Calculated properties

HSE06 run on ferroelectric orthorhombic hafnium dioxide, titanium–magnesium defect pair (Ti_Hf–Mg_Hf), charge -1, spin 1/2, about C1 symmetry, nucleus: O with 3 Hf at 2.05 to 2.15 Å, 2.76 Å from the atom with the most spin (remark: this charge is never the stable one; the electron may be partly the host's own) finished: principal component of A(¹⁷O) with the smallest absolute value = -0.88 MHz, intermediate-magnitude principal value of the ¹⁷O hyperfine tensor = -0.97 MHz, ¹⁷O HFC principal value Aii (greatest in magnitude) = -13.6 MHz, core spin-polarisation contribution to A_iso(¹⁷O) = 3.28 MHz
PBEsol run on ZrB2 [P6/mmm], AlB2-type structure, in tension along [2-1-10], other stresses relaxed (remark: past the first instability in r2SCAN) finished: Cauchy stress at 12.5% tensile strain = 47.9 GPa, Cauchy stress at 15% tensile strain = 53.1 GPa, Cauchy stress at 17.5% tensile strain = 57.1 GPa, Cauchy stress at 20% tensile strain = 60.0 GPa, Cauchy stress at 22.5% tensile strain = 61.9 GPa, Cauchy stress at 25% tensile strain = 62.7 GPa
optB88-vdW//rev-vdW-DF2 run on the reaction SiIOCH(CH3)2* → CH3CH(CH3)O* + SiI* on Si-terminated C49-TiSi2(021) (axes a < c < b) (remark: not checked against measurements) finished: reaction energy with each species adsorbed separately = -0.62 eV
r2SCAN+rVV10 run on bare β-Si3N4 (0001) surface, Al atom (in C4H10AlO; bonded to O and C, and to 3 N of the surface) of the adsorbed product of the step AlMe2(OiPr) → AlMe(OiPr)* + Me*, adsorbed at a surface density of 0.67 × 10¹⁴ per cm² (remark: the surface is metastable, as it has a lower form; the product may have lower forms) finished: r(Al-O) = 1.91 Å, r(Al-C) = 1.94 Å, d_min(Al_ads–N_surf) = 1.98 Å, length of the longest bond from aluminum to surface nitrogen = 2.30 Å, height along the surface normal, measured from the adsorbate-free slab's topmost heavy atom = 0.6 Å